First-principles data

HSE06 hybrid DFT gives Cu3ScS3 (#148) a calculated E_gap of 2.1 eV. Experiment gives Cu3ScS3 (trigonal, P-3) a band gap of 1.86 eV (thermal gap from conductivity).
HSE06 with spin-orbit coupling predicts that PbSnS2 (Cm) has a calculated E_gap of 1.0 eV. In experiments on PbSnS2 (Pnma), the optical gap is 1.05 eV.
r2SCAN meta-GGA gives Rb4TeBr2 (R-3m) a calculated E_gap of 2.4 eV.
HSE06 hybrid DFT gives K2TlTaS4 (#121) a calculated E_gap of 3.3 eV.